Calculated properties

antifluorite K$_2$O by r²SCAN0 => lattice parameter a 6.330 Å; vs experiment: a = 6.45 Å (cF12)